Computed values

Within LAK on r2SCAN geometries, an In atom (neighbours O at 2.13, 2.18, 2.19, 2.21 and 2.22 Å; nearest metal Zn at 3.12 Å; 2.1 Å from the defect) at an O vacancy (charge +1; the missing O was bonded to 1 In, 1 Ga and 2 Zn; nearest metals Ga at 1.8 Å, In at 2.1 Å, Zn at 2.3 Å, Zn at 2.5 Å and In at 3.6 Å) in a-InGaZnO4 (cooling rate 270 K/ps) (remark: a learned potential made the glass; this form is never the stable one in HSE06) is found to have a s-orbital spin population in the atom's PAW sphere of 0.022 electrons, a p-projected spin density integrated over the atomic PAW sphere of 0.025 electrons and an on-site d spin population (PAW sphere) of 0.010 electrons.